Simulation summary

At the r2SCAN+rVV10 with HSE06 band edges level, magnesium replacing indium (Mg_In) in CuInGeSe4 (I-4, #82) (in the growth that favours it most) shows a formation energy with Fermi level at valence band top (charge 0) of 1.15 eV and a formation energy with Fermi level at valence band top (charge -1) of 1.22 eV.

According to r2SCAN+rVV10 with HSE06 band edges, bismuth replacing lead (Bi_Pb) in Pb2Ti3O8 (C2/m, #12) (in the growth that favours it most) (remark: further charges may be stable) has a formation energy with Fermi level at valence band top (charge +1) of -1.57 eV and a formation energy with Fermi level at valence band top (charge -1) of 3.46 eV.

According to r2SCAN+rVV10 with HSE06 band edges, a chlorine interstitial (Cl_i) in Au(SeO3)Cl (P-1, #2) (in equilibrium with the phases into which the crystal would decompose) has a formation energy with Fermi level at valence band top (charge +1) of 0.03 eV and a formation energy with Fermi level at valence band top (charge -1) of 4.07 eV.

According to r2SCAN with HSE06 band edges, interstitial Pd in vysotskite (PdS) (P42/m) (in the growth that favours it most) (remark: further charges may be stable) has a formation energy with Fermi level at valence band top (charge +3) of 0.33 eV, a formation energy with Fermi level at valence band top (charge +2) of 0.62 eV and a formation energy with Fermi level at valence band top (charge +1) of 0.77 eV.

According to r2SCAN+rVV10 with HSE06 band edges, lithium replacing cadmium (Li_Cd) in Ag2CdSiSe4 (I-42m, #121) (in the growth that favours it most) (remark: further charges may be stable) has a formation energy with Fermi level at valence band top (charge -1) of 0.70 eV.

According to r2SCAN+rVV10 with HSE06 band edges, a magnesium interstitial (Mg_i) in ordered MgTe0.75S0.25 (Pmn2_1, #31) (in the growth that favours it most) (remark: further charges may be stable) has a formation energy with Fermi level at valence band top (charge +2) of -2.66 eV, a formation energy with Fermi level at valence band top (charge +1) of -0.46 eV and a formation energy with Fermi level at valence band top (charge 0) of 2.36 eV.

At the r2SCAN+rVV10 with HSE06 band edges level, bromine replacing selenium (Br_Se) in CsGaSe3 (P2_1/c, #14) (site 4e at 0.5 0.67 0.69, in the growth that favours it most) (remark: further charges may be stable) shows a formation energy with Fermi level at valence band top (charge +1) of 0.16 eV, a formation energy with Fermi level at valence band top (charge 0) of 1.40 eV and a formation energy with Fermi level at valence band top (charge -1) of 2.47 eV.

According to r2SCAN with HSE06 band edges, neodymium replacing lithium (Nd_Li) in LiGaSi2O6 clinopyroxene (C2/c, #15) (in the growth that favours it most) (remark: further charges may be stable; The perfect crystal gains by a distortion that a defect or a carrier set off in another calculation, so it is probably unstable at 0 K, and these numbers are for the undistorted form) has a formation energy with Fermi level at valence band top (charge +2) of -5.93 eV.

According to r2SCAN with HSE06 band edges, zirconium replacing lutetium (Zr_Lu) in M'-LuTaO4 (in the growth that favours it most) has a formation energy with Fermi level at valence band top (charge +1) of -4.11 eV, a formation energy with Fermi level at valence band top (charge 0) of 0.70 eV and a formation energy with Fermi level at valence band top (charge -1) of 6.23 eV.

According to r2SCAN+rVV10 with HSE06 band edges, K on Cs's site in CsK2Sb (Fm-3m) (in the growth that favours it most) has a formation energy with Fermi level at valence band top (charge 0) of 0.01 eV.

According to r2SCAN+rVV10 with HSE06 band edges, an antimony-on-aluminum antisite (Sb_Al) in ordered In0.5Al0.5Sb (I-42d, #122) (in the growth that favours it most) has a formation energy with Fermi level at valence band top (charge +2) of 0.38 eV, a formation energy with Fermi level at valence band top (charge +1) of 0.80 eV, a formation energy with Fermi level at valence band top (charge 0) of 1.61 eV, a formation energy with Fermi level at valence band top (charge -1) of 2.99 eV, a formation energy with Fermi level at valence band top (charge -2) of 4.45 eV and a formation energy with Fermi level at valence band top (charge -3) of 6.23 eV.

At the r2SCAN+rVV10 with HSE06 band edges level, a vanadium-site vacancy (v_V) in V2O5 (Pnma, #62) (site 4c at 0.37 0.25 0.02, in equilibrium with the phases into which the crystal would decompose) (remark: further charges may be stable) shows a formation energy with Fermi level at valence band top (charge +3) of 1.32 eV, a formation energy with Fermi level at valence band top (charge +2) of 1.85 eV, a formation energy with Fermi level at valence band top (charge +1) of 3.83 eV, a formation energy with Fermi level at valence band top (charge 0) of 4.86 eV, a formation energy with Fermi level at valence band top (charge -1) of 6.66 eV and a formation energy with Fermi level at valence band top (charge -2) of 9.20 eV.

According to r2SCAN with HSE06 band edges, gold replacing zirconium (Au_Zr) in polar orthorhombic ZrO2 (in the growth that favours it most) has a formation energy with Fermi level at valence band top (charge +1) of 2.24 eV, a formation energy with Fermi level at valence band top (charge 0) of 3.65 eV, a formation energy with Fermi level at valence band top (charge -1) of 5.23 eV, a formation energy with Fermi level at valence band top (charge -2) of 8.22 eV and a formation energy with Fermi level at valence band top (charge -3) of 11.57 eV.

According to r2SCAN with HSE06 band edges, aluminum replacing magnesium (Al_Mg) in columbite-type MgV2O6 (in the growth that favours it most) (remark: further charges may be stable) has a formation energy with Fermi level at valence band top (charge +1) of -1.99 eV and a formation energy with Fermi level at valence band top (charge 0) of 0.90 eV.

According to r2SCAN+rVV10 with HSE06 band edges, the hydrogen interstitial (H_i) in Ac3Si2S8I (C2/c, #15) (in the growth that favours it most) has a formation energy with Fermi level at valence band top (charge +1) of -0.40 eV and a formation energy with Fermi level at valence band top (charge -1) of 4.51 eV.

According to r2SCAN with HSE06 band edges, a selenium interstitial (Se_i) in LaSeF (P6_3/mmc, #194) (in the growth that favours it most) (remark: further charges may be stable) has a formation energy with Fermi level at valence band top (charge +2) of 1.25 eV, a formation energy with Fermi level at valence band top (charge +1) of 1.90 eV and a formation energy with Fermi level at valence band top (charge 0) of 2.42 eV.